{"compound": "YAG (Y3Al5O12)", "system": "substitutional Si on the O site", "method": "r2SCAN", "Bader charge on Si for defect charge state q = +6 [e]": 3.31, "Bader charge on Si for defect charge state q = +4 [e]": 1.77, "Bader charge on Si for defect charge state q = +2 [e]": 0.31, "Bader charge on Si for defect charge state q = 0 [e]": -1.07, "Bader charge on Si for defect charge state q = -1 [e]": -1.80, "Bader charge on Si for defect charge state q = -2 [e]": -2.35}
{"compound": "amorphous In-Ga-Zn oxide (In:Ga:Zn = 1:4:1)", "system": "In atom (bonded to 5 O; to 6 O without the defect; 3.17 Å from the defect) at interstitial H (charge -1; as a hydroxyl; nearest metals Ga at 2.6 Å, In at 2.7 Å, In at 2.8 Å, In at 2.9 Å and Zn at 2.9 Å)", "method": "HSE06 on r2SCAN geometries", "remark": "such values missed their lab check, which had only other elements; a learned potential made the glass; metals trap two of the electrons, and in HSE06 such forms are almost never as stable as charge +1; includes a lasting rearrangement of the glass", "¹¹⁵In nuclear quadrupole coupling constant (C_Q) [MHz]": -157}
{"compound": "an isolated pair of neutral Mg and Hf atoms", "system": "lowest electronic state found, spin-unrestricted", "method": "scalar-relativistic ωB97M-V", "remark": "unlike r2SCAN's", "number of spin-up minus spin-down electrons with the atoms 0.3 Å apart": 0.00, "number of spin-up minus spin-down electrons with the atoms 1.4 Å apart": 0.00, "number of spin-up minus spin-down electrons with the atoms 1.8 Å apart": 2, "number of spin-up minus spin-down electrons with the atoms 2 Å apart": 2, "number of spin-up minus spin-down electrons with the atoms 2.2 Å apart": 2}
{"compound": "H at an interstitial site in amorphous In-Ga oxide (In:Ga = 2:1 at. ratio)", "method": "HSE06", "remark": "a learned potential made the glass; not checked against measurements; the RPA puts such levels lower in energy; some of its traps are shallow in r2SCAN, and may ionise in a larger cell", "standard deviation over samples of the +1/-1 occupancy level, each charge at its most stable site [eV]": 0.15}
{"compound": "third transition state in the aqueous oxidation of the Si-Sb bond of SiH2(OH)-SbH2 (a cluster model of antimony-doped silicon) by H2O2", "system": "3 further explicit waters, etchant at 1 mol/L, multistep oxidation; at this point: Sb-O forms, O-O breaks and H transfer", "method": "B3LYP-D4/C-PCM", "Si–Sb_LG distance (LG: leaving group) [Å]": 5.225, "unsigned wavenumber of the imaginary mode [cm^-1]": 466}
{"compound": "Si(100)-(2×1), with one H on each dimer atom", "system": "etch step (*Si)2(*SiH)SiH + Br2(g) → (*Si)2(*SiH)SiBr + HBr(g) (Br2 replacing H), 1.18 nm² cell", "method": "r2SCAN+rVV10", "remark": "a structure isn't fully relaxed; its electronic state is in doubt; other bonds change too; the saddle covers only part of the step", "zero-point correction to the activation barrier (from an intermediate) [eV]": -0.05, "zero-point energy correction to the transition-state energy, relative to the separated reactants [eV]": -0.05}
{"compound": "wurtzite ZnO", "system": "(0001) film at +1% biaxial strain", "method": "PBEsol", "remark": "not checked against measurements", "static dielectric constant perpendicular to c at fixed strain": 10.23, "εzz (static, z ∥ c) at constant strain": 11.10}
{"compound": "pristine (100) surface of TiN", "system": "bis(cyclopentadienyl)dihydridomolybdenum adsorbed on a full inhibitor layer of bis(dimethylamino)dimethylsilane (bound by SiMe2(NMe2)2 → SiC4H12N* + C2H6N*; 1.1 per nm²), surface cell area 1.78 nm², p = 10 Pa", "method": "transition-state theory on optB88-vdW//r2SCAN+rVV10", "remark": "not checked against measurements; its electronic state is in doubt; with estimated vibrations", "base-10 logarithm of the equilibrium fractional coverage of the intact adsorbate at 250 °C, without reactions": -6.1}
{"compound": "the reaction OH* → H* + O* on Rh(111) precovered with 7.9 O per nm²", "system": "1.01 nm² cell", "method": "harmonic transition-state theory on RPBE//rev-vdW-DF2", "remark": "the layer rearranges into a higher form than its reference, and a lower one may exist; the search may have missed a lower arrangement of the layer", "200 °C forward rate constant, log10(k/s⁻¹)": -1.6, "300 °C forward rate constant, log10(k/s⁻¹)": 1.0, "400 °C forward rate constant, log10(k/s⁻¹)": 2.8, "log10(k_rev/s⁻¹) at 300 °C, per site at unit coverages": 4.9}
{"compound": "4-atom Sn cluster on hydroxylated α-Al2O3(0001), with 15.3 bridging OH per nm²", "system": "lowest-energy structure found, unreacted with the surface", "method": "PBEsol", "remark": "the same calculation in r2SCAN+rVV10 missed its lab check; may include a change of the surface itself; the program warned about an electronic state", "binding energy per atom relative to free atoms (positive = bound) [eV]": 2.79}
{"compound": "aqueous conversion of [Ti(C5H7O2)(OH)(H2O)3]²⁺ (octahedral, singlet, ligand bound by 2 carbonyl O) to [Ti(C5H7O2)(OH)(H2O)4]²⁺ (pentagonal bipyramidal, singlet, ligand bound by 2 carbonyl O)", "system": "balanced by liquid water; ligand, in any protonation state: acetylacetonate", "method": "PBE0-D3(BJ)/SMD//B3LYP-D4 with no outer waters", "remark": "not checked against measurements", "ΔG⦵ at 25 °C [kJ mol⁻¹]": 31.4}
{"compound": "Si2H6 adsorption on Ru/Si-terminated CsCl-type RuSi(110)", "method": "RPBE//rev-vdW-DF2", "remark": "the same calculation in rev-vdW-DF2 missed its lab check; an adsorbate has partly split", "adsorption energy ΔE_ads (exothermic negative) [eV]": -1.77, "formation energy referenced to gas-phase SiH4 and H2 [eV]": -1.65}